[r²SCAN] half-Heusler TiPtGe (F-43m), -0.75% uniaxial strain along [110]: mean atomic volume = 17.5 A^3/atom
[r²SCAN] AlRbSe2O8 (P-3m1), P = 12 GPa: mean atomic volume = 12.8 A^3/atom
[PBEsol] RhCo7 (I4/mmm) (remark: doubtful: it relaxed to a cell whose proportions differ from the given one's by over 8%): mean atomic volume = 11.1 A^3/atom
[r²SCAN] Mo2Hf2C3 (R-3m): mean atomic volume = 12.7 A^3/atom
[PBEsol] NbBaS3 (Pm-3m), ε_biax = +1% in the (001) plane: mean atomic volume = 22.7 A^3/atom
[PBEsol] Al3InAs2P2 (Pm): mean atomic volume = 22.8 A^3/atom
[HSE06] Ba2SeH2 (I4/mmm), uniaxially strained by -1.6% along [100]: mean atomic volume = 23.9 A^3/atom
[r2SCAN+D3(BJ)] Zr3TiSSe7 (P3m1), ε_biax = +2.4% in the (0001) plane: mean atomic volume = 25.1 A^3/atom
[LDA] beta-O, ε_biax = +2% in the (0001) plane: mean atomic volume = 14.8 A^3/atom
[MACE-MPA-0 (machine-learned potential)] Cu4SmLaMg2 (P-6m2), uniaxially strained by -0.5% along [0001]: mean atomic volume = 20.5 A^3/atom
[TM] Na3SF (Pm-3m): mean atomic volume = 16.8 A^3/atom
[vdW-DF-cx] ZrK3NaSe2S2 (Cmm2): mean atomic volume = 50.7 A^3/atom
[r²SCAN] Ni2PdCu3Fe6 (P4/mmm): mean atomic volume = 11.9 A^3/atom
[PBEsol] Pd8Pt2Mn (C2/m), ferromagnetic (010) sheets with alternating magnetization: mean atomic volume = 14.5 A^3/atom
[MACE-MPA-0 (machine-learned potential)] Ti4NbN5 (I4/mmm): mean atomic volume = 9.8 A^3/atom
[r²SCAN] VZnBi (I4/mmm): mean atomic volume = 19.1 A^3/atom